compound  space group  theory  remark  hole mass (harmonic mean over directions) [m_e]
Ca2PdPtH8  C2/m  MN15-L  -  0.790
CdSiF6  R-3  r2SCAN+D4+SOC  doubtful  2.581
NbLa2LiO6  R3, No. 146  optB86b-vdW  -  1.403
NaCdClBr2  P21/m  WC  doubtful  1.064
Ga3BP3Sb  Amm2  DFT-r2SCAN  -  0.214
Al6P3As2Sb  P3m1, No. 156  DFT-PBEsol  doubtful: the gap is so narrow that the bands may be inverted  0.280
Al3P2As  Imm2, No. 44  PBEsol+D3(BJ)  -  0.341
SrKP  F-43m, No. 216  TASK  doubtful  1.859